the a-SiO2/a-HfO2 heterostructure with a ternary oxide interlayer of 75 cation% Sr and 25 cation% P was studied in r²SCAN (remark: a learned potential made the glass), where its added thickness equals 2.81 Å and its energy difference ΔE per cation relative to the parent oxide crystal equals -1.30 eV.
Within r²SCAN, the a-SiO2/a-HfO2 heterostructure with a ternary oxide interlayer of 75 cation% Ga and 25 cation% Ba (remark: a learned potential made the glass) is found to have an added thickness of 2.32 Å and an energy difference ΔE per cation relative to the parent oxide crystal of -0.302 eV.